Sr2Co5Cd5 intermetallic (P-6m2, hexagonal), in the unit cell of Sr2Pt5Cd5
functional: AM05
magnetic moment: 0.60 μB per atom

cadmium manganese chloride CdMnCl4, two-dimensional crystal, uniaxial ΔL/L_0 = +2% along the in-plane direction orthogonal to a shortest lattice vector
functional: PBE+U
magnetic moment: 0.83 μB per atom

MnFeCo3Ni3 intermetallic (P-4m2, tetragonal), (001) in-plane biaxial strain of -2%
functional: r2SCAN
magnetic moment: 1.74 μB per atom

half-Heusler MnIrSb (F-43m, cubic), (111) in-plane biaxial strain of +1.5%
functional: WC
magnetic moment: 1.02 μB per atom
measured: unstrained MnIrSb (C1_b half-Heusler, F-43m): saturation moment per atom 1.27 μB

neodymium copper oxide Nd2CuO4 (I4/mmm, tetragonal)
functional: HSE06
magnetic moment: 0.79 μB per atom

vanadium tin selenide VSnSe4, two-dimensional crystal, uniaxial ΔL/L_0 = +1% along the in-plane direction orthogonal to a shortest lattice vector
functional: WC
remark: doubtful
magnetic moment: 0.13 μB per atom

MnFeNiAl intermetallic (F-43m, cubic)
functional: PBE
magnetic moment: 0.99 μB per atom

lead iron hafnium oxide PbFe2HfO6 (R3, rhombohedral)
functional: TPSS
magnetic moment: 0.00 μB per atom

Ba2Y2Fe4O11 (Cmmm)
functional: PBE+U
magnetic moment: 0.00 μB per atom

TiVHg intermetallic (I4mm, tetragonal), in the unit cell of ScVHg
functional: PBEsol
magnetic moment: 0.19 μB per atom

Cr3SiP (P-421m)
functional: r²SCAN+rVV10
remark: doubtful
magnetic moment: 0.16 μB per atom

AsVSe4 (P-6m2, hexagonal)
functional: PBE+D3(BJ)
magnetic moment: 0.16 μB per atom

AgErOS (I-4m2, tetragonal)
functional: r2SCAN
magnetic moment: 0.72 μB per atom

BiMnS3 (C2/m)
functional: rev-vdW-DF2
magnetic moment: 0.00 μB per atom

vanadium tin oxide VSnO4 (Cmmm, orthorhombic), under 3 GPa
functional: AM05
magnetic moment: 0.17 μB per atom

nickel chloride NiCl2 (P-3m1, trigonal), under 3 GPa
functional: LDA
magnetic moment: 0.67 μB per atom

sodium nickel oxide NaNiO2 (P63/mmc, hexagonal)
functional: PBE
magnetic moment: 0.00 μB per atom

ReMo3S5Se3 (P3m1, trigonal)
functional: HSE06
magnetic moment: 0.06 μB per atom

Mn4HgPb intermetallic (P-6m2, hexagonal), (10-10) in-plane biaxial strain of +2.4%
functional: LDA
magnetic moment: 0.04 μB per atom

FeCoPd intermetallic (I4mm, tetragonal)
functional: WC
magnetic moment: 1.58 μB per atom

MnPS3 (C2/m, monoclinic), [010]–[100] shear strain: +1.8%
functional: PBE
magnetic moment: 0.00 μB per atom

CoAgAl2 intermetallic (P4mm, tetragonal)
functional: LDA
magnetic moment: 0.14 μB per atom

indium iron oxide InFe3O6 (R3, rhombohedral), (0001) in-plane biaxial strain of +2%
functional: PBEsol
magnetic moment: 0.50 μB per atom

strontium nickel oxide SrNi2O4 (Pnma, orthorhombic)
functional: r2SCAN
magnetic moment: 0.29 μB per atom

TiFeBiPbO6 (Imm2, orthorhombic), biaxially strained by +3% in the (001) plane, cell otherwise fixed
functional: PBEsol
magnetic moment: 0.50 μB per atom

barium manganese oxide Ba2Mn3O5 (C2/m, monoclinic)
functional: PBE+U
magnetic moment: 0.00 μB per atom

Fe3CoNi8 intermetallic (P2/m, monoclinic), (010) in-plane biaxial strain of -1.5%
functional: PBE
magnetic moment: 1.24 μB per atom

calcium ruthenium zirconium oxide CaRu2ZrO6 (R32, rhombohedral), under 10 GPa
functional: LDA
magnetic moment: 0.00 μB per atom

FeAuOS (R3m, rhombohedral)
functional: r2SCAN
magnetic moment: 0.54 μB per atom

manganese titanium vanadium oxide Mn2TiVO6 (P-1, triclinic)
functional: r2SCAN
magnetic moment: 0.00 μB per atom

MoLiP2O8 (P21/c, monoclinic)
functional: WC
magnetic moment: 0.08 μB per atom

vanadium indium oxide V3In2O8 (P4bm, tetragonal)
functional: r2SCAN
magnetic moment: 0.08 μB per atom